BiNaBaS3 in P21/m, #11 | MACE-MPA-0 (machine-learned potential) | Voigt–Reuss–Hill shear modulus 14.51 GPa | Young's modulus E in the Hill approximation 37.91 GPa | polycrystalline Poisson's ratio ν (Hill average) 0.306 | isotropic aggregate V_P 3.351 km/s | transverse sound velocity v_t of the polycrystalline aggregate 1.771 km/s | Θ_D (elastic) 194.5 K
Nb2Ta3Mo4 in P-3m1 | MACE-MPA-0 (machine-learned potential) | Voigt–Reuss–Hill shear modulus 77.11 GPa | Young's modulus E in the Hill approximation 210.2 GPa | C11 353.0 GPa | C12 191.4 GPa | C13 222.7 GPa | C33 325.0 GPa
In4Ga2P5As in P3m1, #156 | PET-OMAD-S (machine-learned potential) | Voigt–Reuss–Hill shear modulus 32.43 GPa | Young's modulus E in the Hill approximation 83.67 GPa | C11 113.8 GPa | C12 43.58 GPa | C13 38.31 GPa | C33 130.1 GPa
Pt6MnIn5 in Immm, #71 | SevenNet-0 (machine-learned potential) (remark: doubtful: it relaxed to a cell whose proportions differ from the given one's by over 8%) | Voigt–Reuss–Hill shear modulus 10.54 GPa | Young's modulus E in the Hill approximation 30.89 GPa | polycrystalline Poisson's ratio ν (Hill average) 0.466 | isotropic aggregate V_P 3.411 km/s | transverse sound velocity v_t of the polycrystalline aggregate 0.863 km/s | Θ_D (elastic) 112.8 K
Cu4NiIr5 in P3m1, #156 | SevenNet-0 (machine-learned potential) | Voigt–Reuss–Hill shear modulus 58.02 GPa | Young's modulus E in the Hill approximation 160.3 GPa | C11 326.0 GPa | C12 217.8 GPa | C13 158.6 GPa | C33 312.1 GPa
PbSnGe2 in Cc, #9 | SevenNet-0 (machine-learned potential) | Voigt–Reuss–Hill shear modulus 9.64 GPa | Young's modulus E in the Hill approximation 26.88 GPa | maximum phonon frequency at Γ (simulation cell) 192.4 1/cm | energy per atom referenced to the Pmc21 atomic arrangement 8.235 meV atom⁻¹ | polycrystalline Poisson's ratio ν (Hill average) 0.394 | isotropic aggregate V_P 3.001 km/s
AlRb3F6 in I4/m, #87 | PET-MAD-S 1.6 (machine-learned potential) (remark: doubtful: the cell is unstable against strain in DFT) | Voigt–Reuss–Hill shear modulus 7.10 GPa | Young's modulus E in the Hill approximation 20.16 GPa | C11 58.15 GPa | C12 34.45 GPa | C13 29.05 GPa | C33 82.12 GPa
CoPTe in P213 | PET-OMAD-S (machine-learned potential) | Voigt–Reuss–Hill shear modulus 88.23 GPa | Young's modulus E in the Hill approximation 217.0 GPa | C11 277.7 GPa | C12 61.69 GPa | C44 77.06 GPa | polycrystalline Poisson's ratio ν (Hill average) 0.230
LiNbIrAl in F-43m | DFT-r2SCAN | Voigt–Reuss–Hill shear modulus 100.3 GPa | Young's modulus E in the Hill approximation 253.9 GPa | C11 267.2 GPa | C12 137.6 GPa | C44 134.4 GPa
Ta2Ni2Al in P4/mbm | MACE-MPA-0 (machine-learned potential) | Voigt–Reuss–Hill shear modulus 62.69 GPa | Young's modulus E in the Hill approximation 169.4 GPa | C11 249.4 GPa | C12 133.8 GPa | C13 177.6 GPa | C33 241.7 GPa
Ga7PAs4Sb2 in R3m, #160, with the lattice vectors of In7PAs4Sb2 | DFT-r2SCAN | Voigt–Reuss–Hill shear modulus 27.78 GPa | Young's modulus E in the Hill approximation 55.81 GPa | C11 56.43 GPa | C12 2.49 GPa | C13 -2.09 GPa | C33 59.53 GPa
In4CuPd5 in P4/mmm, #123 | PET-OMat-S (machine-learned potential) | Voigt–Reuss–Hill shear modulus 28.07 GPa | Young's modulus E in the Hill approximation 77.85 GPa | C11 126.3 GPa | C12 108.8 GPa | C13 105.3 GPa | C33 138.6 GPa
Al5P2AsSb2 in I-4m2 | DFT-r2SCAN | Voigt–Reuss–Hill shear modulus 40.97 GPa | Young's modulus E in the Hill approximation 103.2 GPa | C11 135.5 GPa | C12 28.22 GPa | C13 52.69 GPa
Cd2SO4 in P2/c | MACE-MPA-0+D3(BJ) (machine-learned potential) (remark: doubtful) | Voigt–Reuss–Hill shear modulus 14.84 GPa | Young's modulus E in the Hill approximation 39.82 GPa | polycrystalline Poisson's ratio ν (Hill average) 0.341
BeHg3STe3 in R3m, #160 | MACE-MPA-0 (machine-learned potential) | Voigt–Reuss–Hill shear modulus 15.31 GPa | Young's modulus E in the Hill approximation 40.79 GPa | C11 60.53 GPa | C12 27.98 GPa | C13 26.93 GPa | C33 82.04 GPa
WSr3O6 in C2/m, #12 | SevenNet-l3i5 (machine-learned potential) | Voigt–Reuss–Hill shear modulus 39.36 GPa | Young's modulus E in the Hill approximation 104.7 GPa | polycrystalline Poisson's ratio ν (Hill average) 0.330 | isotropic aggregate V_P 5.154 km/s | transverse sound velocity v_t of the polycrystalline aggregate 2.599 km/s | Θ_D (elastic) 348.2 K
InIr2Ca2 in Immm, #71 | PET-OMAD-S (machine-learned potential) | Voigt–Reuss–Hill shear modulus 36.81 GPa | Young's modulus E in the Hill approximation 96.93 GPa | polycrystalline Poisson's ratio ν (Hill average) 0.317 | isotropic aggregate V_P 3.921 km/s | transverse sound velocity v_t of the polycrystalline aggregate 2.032 km/s | Θ_D (elastic) 243.2 K
ZnAuPtPd in I4/mmm, #139 | PET-OMAD-S (machine-learned potential) | Voigt–Reuss–Hill shear modulus 48.50 GPa | Young's modulus E in the Hill approximation 133.7 GPa | C11 237.2 GPa | C12 136.0 GPa | C13 171.0 GPa | C33 212.1 GPa
PbMg5SSe5 in R3, #146 | PET-MAD-S 1.6 (machine-learned potential) | Voigt–Reuss–Hill shear modulus 12.76 GPa | Young's modulus E in the Hill approximation 34.81 GPa | C11 62.14 GPa | C12 41.32 GPa | C13 31.80 GPa | C33 54.56 GPa
Zr5Zn4Al in P4/mmm | PET-MAD-S 1.6 (machine-learned potential) | Voigt–Reuss–Hill shear modulus 33.38 GPa | Young's modulus E in the Hill approximation 90.63 GPa | C11 134.4 GPa | C12 87.29 GPa | C13 97.20 GPa | C33 122.9 GPa
ZnIr2Cr in P4/mmm, #123 | MACE-MPA-0 (machine-learned potential) | Voigt–Reuss–Hill shear modulus 113.8 GPa | Young's modulus E in the Hill approximation 297.3 GPa | C11 481.1 GPa | C12 96.13 GPa | C13 208.2 GPa | C33 321.2 GPa
Co3Fe2Mn5 in P4/mmm, #123 | PET-OMat-S (machine-learned potential) | Voigt–Reuss–Hill shear modulus 95.75 GPa | Young's modulus E in the Hill approximation 243.1 GPa | C11 266.2 GPa | C12 133.7 GPa | C13 130.5 GPa | C33 258.9 GPa
Ti2FeCoSb2 in R3m | SevenNet-0 (machine-learned potential) | Voigt–Reuss–Hill shear modulus 40.27 GPa | Young's modulus E in the Hill approximation 108.4 GPa | C11 177.6 GPa | C12 95.43 GPa | C13 89.96 GPa | C33 156.9 GPa
PbAl2MgO6 in R3, #146 | MACE-MPA-0 (machine-learned potential) | Voigt–Reuss–Hill shear modulus 83.63 GPa | Young's modulus E in the Hill approximation 214.1 GPa | C11 320.1 GPa | C12 132.1 GPa | C13 85.00 GPa | C33 242.8 GPa